First-principles data

We ran SevenNet-l3i5 (machine-learned potential) on Co4Cu in I4/m and found that its isotropic shear modulus μ (Hill approximation) is 73.85 GPa, its Hill Young's modulus EH is 198.2 GPa, its C11 is 282.7 GPa, its C12 is 152.0 GPa, its C13 is 186.3 GPa and its C33 is 264.4 GPa. We ran PET-OMat-S (machine-learned potential) on Ta3TiRh4Cu16 in P-43m and found that its isotropic shear modulus μ (Hill approximation) is 70.41 GPa, its Hill Young's modulus EH is 186.6 GPa, its highest Γ-point phonon frequency of the simulation cell is 382.0 cm^-1, its excess enthalpy over a mechanical mixture of F-43m TaRhCu4 and F-43m TiRhCu4 is -1.194 meV atom⁻¹, its isotropic Poisson ratio (VRH) is 0.325 and its vL (polycrystal) is 5.010 km/s. When Ti4PdAu in P4/mmm is calculated with PET-OMat-S (machine-learned potential), the isotropic shear modulus μ (Hill approximation) is 40.94 GPa, the Hill Young's modulus EH is 111.2 GPa, the C11 is 188.5 GPa, the C12 is 83.77 GPa, the C13 is 125.3 GPa and the C33 is 136.0 GPa. We ran PET-OMat-S (machine-learned potential) on Fe2CoNi4 in R3m and found that its isotropic shear modulus μ (Hill approximation) is 71.50 GPa, its Hill Young's modulus EH is 187.9 GPa, its C11 is 299.8 GPa, its C12 is 129.9 GPa, its C13 is 80.91 GPa and its C33 is 333.7 GPa. We ran DFT-PBEsol on IrGeP in Pmn2_1 and found that its isotropic shear modulus μ (Hill approximation) is 120.2 GPa, its Hill Young's modulus EH is 296.7 GPa, its isotropic Poisson ratio (VRH) is 0.235, its vL (polycrystal) is 5.763 km/s, its transverse sound velocity vt of the polycrystalline aggregate is 3.393 km/s and its elastic-constant Debye temperature TD is 447.2 K. We ran PET-OMat-S (machine-learned potential) on wurtzite InAs and found that its isotropic shear modulus μ (Hill approximation) is 24.91 GPa, its Hill Young's modulus EH is 63.61 GPa, its C11 is 82.55 GPa, its C12 is 35.03 GPa, its C13 is 23.41 GPa and its C33 is 98.27 GPa. As measured, InAs (F-43m) has a shear modulus of 28 GPa and a Young's modulus of 76 GPa (polycrystal). We ran MACE-MPA-0+D3(BJ) (machine-learned potential) on SbTeBr in P3m1 and found that its isotropic shear modulus μ (Hill approximation) is 10.70 GPa, its Hill Young's modulus EH is 27.54 GPa, its C11 is 45.65 GPa, its C12 is 17.95 GPa, its C13 is 12.66 GPa and its C33 is 25.84 GPa. We ran MACE-MPA-0 (machine-learned potential) on CeTi2O6 in P-31m and found that its isotropic shear modulus μ (Hill approximation) is 58.47 GPa, its Hill Young's modulus EH is 155.8 GPa, its C11 is 278.7 GPa, its C12 is 130.9 GPa, its C13 is 105.3 GPa and its C33 is 190.9 GPa.